DFT results

We ran r2SCAN+rVV10 on the band of the symmetric C-H stretch of CH3 bonded to O (3 modes per cell) at the reacting site before the step O-Hf(OMe)3* + H2S → O-Hf(OMe)2(SH)* + MeOH (earlier: Hf(OMe)4 monomer binds at O-H and loses OMe as MeOH) on (101) surface of α-cristobalite SiO2 with 4.9 Q³ silanols/nm² (lateral cell size 1.6 nm²) and found that its average bond length for the stretching mode is 1.095 Å and its Cartesian interatomic force constant along the bond is 29.1 eV/Å².